Calculated properties

LaLuY$_{2}$O$_{6}$ [Cm] / MACE-MPA-0+D3(BJ) (machine-learned potential) / bulk modulus B$_{0}$ 132 GPa
AgNO$_{2}$ [Imm2], substitutional carbon impurity at the nitrogen site, substituted fraction x = 1/8 / r2SCAN+D3(BJ) / net spin magnetisation per cell 1 μB / largest local magnetic moment (spin contribution) 0.092 μB
CoNi$_{2}$Cu$_{2}$(110) surface [I4/mmm], 5.2-Å-thick slab / PBEsol / E$_{vac}$ − E$_{F}$ 4.87 eV
hexagonal FeGe [P6/mmm], neutral Ge vacancy (site 1 of 2), 36-atom cell / PBE / near-Fermi-level density of states (DOS, window half-width ≈ 0.4 eV) 0.761 states/eV per atom / spin polarization near the Fermi level -49.31 % / net spin magnetisation per cell 26.31 μB / largest local magnetic moment (spin contribution) 1.735 μB
Pt [Fm-3m] / PBE (remark: doubtful) / near-Fermi-level density of states (DOS, window half-width ≈ 0.4 eV) 1.493 states/eV per atom
SnGeSi2O8 [C2] / PBEsol / volume 15.4 Å^3/atom
HfSnS$_{4}$(110) surface [Imma], 7.8-Å-thick slab / LDA (remark: doubtful: it includes the strain energy of another functional's geometry) / E$_{surf}$ 0.59 J m-2
TiSnS$_{2}$Te$_{2}$ [P3m1] / r2SCAN+D3(BJ) / unit-cell parameter a 3.732 Å / lattice parameter c 12.77 Å
ZrTaB2 [R-3m] / RPBE+SOC / near-Fermi-level density of states (DOS, window half-width ≈ 0.4 eV) 0.352 states/eV per atom
wurtzite HgTe [P63mc] / r²SCAN / unit-cell parameter a 4.644 Å / lattice parameter c 7.629 Å / volumetric mass density 7.649 g/cc / mean nearest-neighbour (NN) spacing 2.848 Å / shortest interatomic distance 2.848 Å; vs experimental value: HgTe (zincblende, F-43m): density = 8.07 g/cm³
PtTe$_{2}$, substitutional phosphorus impurity at the tellurium site in a sheet, x_P = 12.5% / rSCAN (remark: doubtful) / E$_{vac}$ − E$_{F}$ 4.79 eV
ScVNO(11-20) surface [R3m], 4.5-Å-thick slab / PBE (remark: doubtful) / computed band gap 0.00 eV
Cd$_{2}$TeS [P-4m2] / PET-OMat-S (machine-learned potential) / modulus of rigidity (Hill average) 15.02 GPa / E$_{VRH}$ 40.34 GPa / ΔE$_{mix}$ vs. F-43m CdTe and F-43m CdS 33.82 meV atom⁻¹ / Poisson's ratio (Voigt–Reuss–Hill average) 0.343 / speed of sound (longitudinal, polycrystalline) 3.493 km/s / polycrystalline transverse sound velocity 1.708 km/s
TiWO$_{5}$(100) surface [Pmn2$_{1}$], 5.7-Å-thick slab / PBE / ionization potential 6.75 eV
NaCl-type SrS(110) surface, 16.9-Å-thick slab / PBE / ionization potential 4.14 eV
CuNiSn$_{8}$ [C222] / PBEsol / computed band gap 0.00 eV
NbWS2Se2 [Cm] / PBE+D3(BJ) / volume 19.0 Å^3/atom
K$_{5}$Cl$_{4}$Br(11-20) surface [R-3m], 6.8-Å-thick slab / PBE / conduction band minimum below the vacuum level 1.65 eV
CsRbPt$_{3}$S$_{4}$(110) surface [Fmm2], 5.5-Å-thick slab / PBEsol / mean nearest-neighbour (NN) spacing 2.495 Å / z$_{max}$ − z$_{min}$ of the slab's atomic positions 5.741 Å / shortest interatomic distance 2.213 Å
MgCl$_{2}$ [Pna2$_{1}$] / r²SCAN / volumetric mass density 1.866 g/cc / mean nearest-neighbour (NN) spacing 2.338 Å / unit-cell parameter a 6.664 Å / lattice parameter b 8.115 Å / lattice parameter c 6.268 Å / average nearest-neighbor distance around Mg (CN = 4) 2.343 Å; vs experimental value: MgCl2 (R-3m): density = 2.316 g/cm³ (293 K)
SnGe$_{4}$ [Cm], substitutional antimony impurity at the tin site (site 2 of 2), substituted fraction x = 1/6 / LDA / near-Fermi-level density of states (DOS, window half-width ≈ 0.4 eV) 0.135 states/eV per atom
Fe$_{5}$Rh$_{2}$Pd$_{3}$ [P4/mmm] / PW91 / magnetic moment 1.73 Bohr magnetons per atom
ThRhSi$_{3}$(100) surface [I4mm], 4.2-Å-thick slab / r²SCAN / E$_{surf}$ 1.36 J m-2
ZrN, (10-10) film, about 8 Å thick, with P for the outermost N / LDA / E$_{vac}$ − E$_{F}$ 5.20 eV